| Crystal | Space group | Case | Method | Remark | Result |
|---|---|---|---|---|---|
| wurtzite-structure GaN containing 8.33 at.% calcium and 8.33 at.% hafnium relative to total cations | - | (0001) film, equibiaxial strain +2%, one SQS realization (Ga₄₀Ca₄Hf₄N₄₈), single polarization domain | DFT-LDA | not checked against measurements | piezoelectric tensor element e33 1.58 C m⁻²; piezoelectric tensor element e31 -0.34 C m⁻²; piezoelectric tensor element e15 -0.22 C m⁻²; thin-film piezoelectric stress constant e31,f (clamped) -0.96 C m⁻² |
| aqueous-phase [Ge(OH)(H₂O)₃]+ | - | SS-4 geometry, singlet spin state | ωB97M-V/SMD//B3LYP-D4 with no outer waters | - | intrinsic atomic orbital (IAO) charge of the Ge atom 0.95 e; net IAO charge on coordinated hydroxide -0.49 e; average intrinsic atomic orbital (IAO) charge per coordinated water molecule 0.18 e; net atomic charge of the most positive H from IAO population analysis 0.444 e |
| corundum (alumina) | - | N–vacancy defect pair (N(O)–V(Al)), charge +4, C1 symmetry, local vibrational mode: the 3rd highest of 3, mainly a stretch of O-N | PBEsol at r²SCAN's lattice | its lab check passed, but had no case like this | harmonic frequency 917 cm⁻¹ |
| gaseous RhOI2 | - | name: diiodooxorhodium | binary-encounter-Bethe (BEB) theory on Hartree-Fock orbitals with an ωB97M-V threshold | not checked against measurements; Hartree-Fock's electronic state may differ from DFT's | maximum total ionisation cross section by electron impact 15.1 Å²; energy of the electron-impact ionisation cross-section maximum 64 eV |
| copper (Cu) | Fm-3m, no. 225 | Na on a lattice site (Na(Cu)) | PBEsol on r²SCAN geometries | not checked against measurements | E_sol(Na) vs. bulk Na 1.70 eV |
| amorphous SiO2 with 4.1 OH per nm² | - | band of the antisymmetric C-H stretch of CH3 bonded to N (the 2nd highest in wavenumber of 3 such; one mode per cell) at the reacting site after the step O-H* + O-Hf(C5H5)(NMe2)2* → (O)2Hf(C5H5)(NMe2)* + HNMe2 (earlier: HfCp(NMe2)3 binds at O-H and loses NMe2 as HNMe2), 1.5 nm² cell | GGA-PBEsol | one small patch, and a learned potential made the glass; the product may have lower forms | average bond length for the stretching mode 1.107 angstrom |
| transition state of the gas-phase protolysis Ir(MeCp)(chd) + N2H4 → Ir(NH2NH)(chd) + MeCpH | - | singlet path; MeCpH: 1-methylcyclopentadiene, chd: 1,3-cyclohexadiene | ωB97X-D3(BJ) | - | length of the forming H–C bond 1.41 angstrom; H–C Mayer bond order (forming bond) 0.52 |
| zinc-blende GeSi | F-43m | Nb on Ge's site | r²SCAN with HSE06 band edges | a charge may not be stable | ZPL (e⁻ capture at q = 0) 0.71 eV |